First-principles data

Calculations on a surface Zn atom (bonded to 3 O; 1.5 Å below the adsorbate-free surface's top heavy atom) beside reacted AlMe2Cl (split into C2H6Al (on O) and Cl (on Zn)) on hydroxylated w-ZnO(0001) with a bridging OH coverage of 5.6 nm⁻² (coverage 0.92 per nm²) with r2SCAN ΔSCF on r2SCAN+rVV10 geometries (remark: its lab check passed, but had no case like this; the slab has an unscreened polarization field; the slab's own field lowers the top's lines by roughly 0.2 eV against the substrate's; other products may be lower) yield a zinc 2p3/2 core-electron binding energy shift (ΔCEBE) from the same level in the substrate of 0.77 eV and an initial-state contribution to the substrate-referenced zinc 2p3/2 binding-energy shift of 0.70 eV.

Calculations on a Zn atom (in C2H5Zn; bonded to C, and to 2 O of the surface) of the adsorbed product of the step O-H* + ZnEt2 → O-ZnEt* + C2H6 on non-crystalline InGaZnO4 carrying 6.9 OH per nm² of surface (coverage 0.86 per nm²) with r2SCAN ΔSCF on r2SCAN+rVV10 geometries (remark: not checked against measurements; one small patch, and a learned potential made the glass; the surface is metastable, as it has a lower form; the product may have lower forms) yield a core-level Zn 2p3/2 binding-energy shift (relative to Zn bonded to 2 C in gaseous ZnEt2) of -1.55 eV, an initial-state part of the Zn 2p3/2 shift (relative to Zn bonded to 2 C in gaseous ZnEt2) of -0.61 eV and a final-state (screening) part of the Zn 2p3/2 shift (relative to Zn bonded to 2 C in gaseous ZnEt2) of -0.94 eV.